Computed values

| compound | symmetry | case | functional | bulk modulus [GPa] |
|---|---|---|---|---|
| TaNiCo4 | F-43m | - | MACE-MPA-0 (machine-learned potential) | 253 |
| NbVInC | P-3m1 | - | PET-OMAD-S (machine-learned potential) | 148 |
| TiTa2CN2 | P-3m1 | - | PET-OMAD-S (machine-learned potential) | 293 |
| Mg2SbN | R-3m | - | PET-OMat-S (machine-learned potential) | 66 |
| ordered Mg0.5Zn0.5SnP1.5Sb0.5 | P1 | - | DFT-PBEsol | 58 |
| HfAuCuZn | F-43m | - | DFT-HSE06 | 139 |
| AuInSn | Ima2 | - | DFT-PBEsol | 76 |
| YOs2P2 | I4/mmm | - | DFT-PBEsol | 195 |
| Ga2AlPAs2 | I-4m2 | - | GFN1-xTB (tight binding) | 63 |
| HfV2CN2 | I4mm | - | MACE-MPA-0 (machine-learned potential) | 261 |
| Zn3CdHg2Se4Te2 | Cm | - | MACE-MPA-0 (machine-learned potential) | 43 |
| SrOsRuO6 | P312 | - | DFT-PBEsol | 100 |
| LiAgPbF6 | P312 | - | SevenNet-0 (machine-learned potential) | 32 |
| ZrAu6Al | P4/mmm | - | DFT-PBEsol | 158 |
| La4RuIrAg2 | Pm | - | PET-OMat-S (machine-learned potential) | 49 |
| YSc3S6 | Cm | - | HSE06+D3(BJ) | 47 |
| CaLaCdCu | F-43m | - | DFT (LDA) | 55 |
| SrCaCdGa | F-43m | - | DFT-PBEsol | 35 |
| Mg2Zr2Cd | I4/mmm | - | MACE-MPA-0 (machine-learned potential) | 62 |
| ordered Ba0.5Ca0.5WS4 | I-4 | - | SevenNet-0+D3(BJ) (machine-learned potential) | 40 |
| WMnFeAl | F-43m | - | DFT-PBEsol | 265 |
| Ga7P3As3Sb | R3m | - | MACE-MPA-0 (machine-learned potential) | 68 |
| Ti4RuAlN2 | P-6m2 | - | DFT-PBEsol | 199 |
| ordered Cd0.8Zn0.2Se0.2Te0.8 | R3m | - | DFT-PBEsol | 44 |
| Zn2Cd5Te7 | Imm2 | - | DFT-r2SCAN | 43 |
| SrNiGeZn2 | Cmcm | - | DFT-PBEsol | 73 |
| CsIBr2 | R-3m | - | HSEsol | 11 |
| K2AgCuTe2 | P-6m2 | - | PET-MAD-S 1.6+D3(BJ) (machine-learned potential) | 30 |
| Pt3Ni2Ag | P4/mmm | - | PET-OMat-S (machine-learned potential) | 184 |
| YGaAl2N4 | P-42m | - | DFT-PBEsol | 165 |
| GaAu2Cu9 | P-3m1 | - | MACE-MPA-0 (machine-learned potential) | 130 |
| ordered AgAl0.5Ga0.5O2 | P-3m1 | 1 + 1 superlattice | DFT-PBEsol | 163 |